Computed values

crystal & case & method & median heat-carrier MFP [nm] & median velocity of the phonons responsible for heat conduction [km s⁻¹] & median phonon lifetime (heat-carrying modes) [ps] \\
\hline
wurtz-stannite Ag2CdGeS4 & at a temperature of 300 K & r2SCAN & 28 & 1.5 & 16 \\